DFT results

vitreous Zr₂Al₂O₇, one N2 molecule, at one cell's lowest site, centred 2.51 Å from the nearest atom of the undisturbed glass, closest contact N to Al 2.16 Å, at rest; r²SCAN+rVV10 (remark: a learned potential made the glass; for the intact gas, which may also react with the glass); guest harm. vib. freq. (highest, glass fixed) 2490 cm-1; 2nd highest guest harmonic frequency in the frozen-host approximation 370 cm-1; 3rd highest guest harmonic frequency in the frozen-host approximation 320 cm-1; rigid-host harmonic frequency ω of guest mode 4 (in descending order of frequency) 310 cm-1; rigid-host harmonic frequency ω of guest mode 5 (in descending order of frequency) 260 cm-1; rigid-host harmonic frequency ω of guest mode 6 (in descending order of frequency) 240 cm-1
SiOₓ glass (x = 1.75, simulated as Si₄₀O₇₀), one He atom, at one cell's lowest site, centred 3.13 Å from the nearest atom of the undisturbed glass, closest contact He to O 3.12 Å, at rest; r²SCAN+rVV10 (remark: the glass is a bond-switching model); guest harm. vib. freq. (highest, glass fixed) 100 cm-1; 2nd highest guest harmonic frequency in the frozen-host approximation 90 cm-1; 3rd highest guest harmonic frequency in the frozen-host approximation 70 cm-1
organosilicate glass (SiCOH) with one methyl group to each Si (modelled as Si22C22O33H66), one Cl2 molecule, at one cell's bottleneck, centred 1.17 Å from the nearest atom of the undisturbed glass, closest contact Cl to H 2.51 Å, at the transition state; r²SCAN+rVV10 (remark: the glass is a bond-switching model; for the intact gas, which may also react with the glass; one of the path's saddles is unconfirmed, so the barrier may be too low; the top is approximate, as no saddle converged); guest harm. vib. freq. (highest, glass fixed) 530 cm-1; 2nd highest guest harmonic frequency in the frozen-host approximation 150 cm-1; 3rd highest guest harmonic frequency in the frozen-host approximation 110 cm-1; rigid-host harmonic frequency ω of guest mode 4 (in descending order of frequency) 100 cm-1; rigid-host harmonic frequency ω of guest mode 5 (in descending order of frequency) 70 cm-1
low-density non-crystalline SiO₂, one NO molecule, at one cell's bottleneck, centred 3.44 Å from the nearest atom of the undisturbed glass, closest contact O to O 3.07 Å, at the transition state; r²SCAN+rVV10 (remark: the glass is a bond-switching model; the search can miss sites where the gas takes an electron or reacts; what the saddle joins is unconfirmed; the top is approximate, as no saddle converged); guest harm. vib. freq. (highest, glass fixed) 1990 cm-1; 2nd highest guest harmonic frequency in the frozen-host approximation 70 cm-1; 3rd highest guest harmonic frequency in the frozen-host approximation 50 cm-1; rigid-host harmonic frequency ω of guest mode 4 (in descending order of frequency) 40 cm-1
vitreous La₂Si₂O₇, one Kr atom, at one cell's bottleneck, centred 1.75 Å from the nearest atom of the undisturbed glass, closest contact Kr to O 2.71 Å, at the transition state; r²SCAN+rVV10 (remark: a learned potential made the glass; bonds of the glass change; what the saddle joins is unconfirmed; one of the path's saddles is unconfirmed, so the barrier may be too low; a lower path may be missing); guest harm. vib. freq. (highest, glass fixed) 200 cm-1; 2nd highest guest harmonic frequency in the frozen-host approximation 130 cm-1
vitreous GeSe₂, one HF molecule, at one cell's lowest site, centred 2.66 Å from the nearest atom of the undisturbed glass, closest contact H to Se 2.13 Å, at rest; r²SCAN+rVV10 (remark: a learned potential made the glass); guest harm. vib. freq. (highest, glass fixed) 3200 cm-1; 2nd highest guest harmonic frequency in the frozen-host approximation 640 cm-1; 3rd highest guest harmonic frequency in the frozen-host approximation 630 cm-1; rigid-host harmonic frequency ω of guest mode 4 (in descending order of frequency) 210 cm-1; rigid-host harmonic frequency ω of guest mode 5 (in descending order of frequency) 130 cm-1; rigid-host harmonic frequency ω of guest mode 6 (in descending order of frequency) 110 cm-1
vitreous Hf₂Si₂O₅N₂, one Ar atom, at one cell's lowest site, centred 2.68 Å from the nearest atom of the undisturbed glass, closest contact Ar to O 2.84 Å, at rest; r²SCAN+rVV10 (remark: a learned potential made the glass); guest harm. vib. freq. (highest, glass fixed) 160 cm-1; 2nd highest guest harmonic frequency in the frozen-host approximation 120 cm-1; 3rd highest guest harmonic frequency in the frozen-host approximation 80 cm-1
vitreous As₂Se₃, one CO molecule, at one cell's lowest site, centred 3.2 Å from the nearest atom of the undisturbed glass, closest contact O to As 3.23 Å, at rest; r²SCAN+rVV10 (remark: a learned potential made the glass); guest harm. vib. freq. (highest, glass fixed) 2130 cm-1; 2nd highest guest harmonic frequency in the frozen-host approximation 150 cm-1; 3rd highest guest harmonic frequency in the frozen-host approximation 120 cm-1; rigid-host harmonic frequency ω of guest mode 4 (in descending order of frequency) 80 cm-1; rigid-host harmonic frequency ω of guest mode 5 (in descending order of frequency) 70 cm-1; rigid-host harmonic frequency ω of guest mode 6 (in descending order of frequency) 40 cm-1
vitreous GeS₂, one HCl molecule, at one cell's bottleneck, in a ring of 12 Ge and 12 S atoms, centred 2.68 Å from the nearest atom of the undisturbed glass, closest contact H to S 2.26 Å, at the transition state; r²SCAN+rVV10 (remark: a learned potential made the glass; for the intact gas, which may also react with the glass; the top is approximate, as no saddle converged); guest harm. vib. freq. (highest, glass fixed) 2700 cm-1; 2nd highest guest harmonic frequency in the frozen-host approximation 400 cm-1; 3rd highest guest harmonic frequency in the frozen-host approximation 160 cm-1; rigid-host harmonic frequency ω of guest mode 4 (in descending order of frequency) 150 cm-1; rigid-host harmonic frequency ω of guest mode 5 (in descending order of frequency) 110 cm-1
amorphous Sc2O3, one N2 molecule, at one cell's bottleneck, in a ring of 4 Sc and 4 O atoms, centred 1.6 Å from the nearest atom of the undisturbed glass, closest contact N to O 2.10 Å, at the transition state; r²SCAN+rVV10 (remark: a learned potential made the glass; bonds of the glass change; for the intact gas, which may also react with the glass; a lower path may be missing); guest harm. vib. freq. (highest, glass fixed) 2190 cm-1; 2nd highest guest harmonic frequency in the frozen-host approximation 460 cm-1; 3rd highest guest harmonic frequency in the frozen-host approximation 450 cm-1; rigid-host harmonic frequency ω of guest mode 4 (in descending order of frequency) 360 cm-1; rigid-host harmonic frequency ω of guest mode 5 (in descending order of frequency) 290 cm-1
vitreous SnO₂, one Ne atom, at one cell's bottleneck, in a ring of 6 Sn and 6 O atoms, centred 1.53 Å from the nearest atom of the undisturbed glass, closest contact Ne to O 2.14 Å, at the transition state; r²SCAN+rVV10 (remark: a learned potential made the glass; bonds of the glass change); guest harm. vib. freq. (highest, glass fixed) 400 cm-1; 2nd highest guest harmonic frequency in the frozen-host approximation 300 cm-1